First-principles data

Calculations on As replacing Si next to a Si-site vacancy (As_Si–V_Si) in 4H-SiC (P6_3mc) (4H polytype, charge -3, on the Si site with 4 C at 1.88 to 1.89 Å and the Si site with 4 C at 1.89 to 1.90 Å, atom: C with 2 Si at 1.79 Å and 1 As at 1.82 Å, 1.8 Å from the defect) with r²SCAN ΔSCF (remark: such values missed their lab check) yield a core-level C 1s binding-energy shift (relative to the same site in the perfect crystal) of -2.08 eV, a core-level C 1s binding-energy shift (relative to the mean over C's sites in the perfect crystal) of -2.10 eV, an initial-state part of the C 1s shift (relative to the same site in the perfect crystal) of -1.85 eV and a final-state (screening) part of the C 1s shift (relative to the same site in the perfect crystal) of -0.23 eV.
With rev-vdW-DF2, we obtain for In adatom on a freestanding 1T-phase SnSe2 monolayer a most stable charge with Fermi level in mid gap of 1 e.